{"compound": "Zn3BeTe4", "space_group": "P-43m", "method": "strained cells' levels (r²SCAN, without spin-orbit coupling)", "hole deformation potential Ξh [eV]": 2.0}
{"compound": "ordered Mg0.8Zn0.2Se", "space_group": "Cmc2_1", "system": "temperature: 900, bands: hse06, carriers: holes, doping: 19", "method": "strained cells' levels (r²SCAN, without spin-orbit coupling)", "hole deformation potential Ξh [eV]": 2.2}
{"compound": "CdGaSbTe", "space_group": "Pca2_1", "system": "temperature: 600, bands: hse06, carriers: holes, doping: 19", "method": "strained cells' levels (r²SCAN, without spin-orbit coupling)", "hole deformation potential Ξh [eV]": 2.1}
{"compound": "chalcopyrite CdSnP2", "method": "strained cells' levels (r²SCAN, without spin-orbit coupling)", "hole deformation potential Ξh [eV]": 1.5}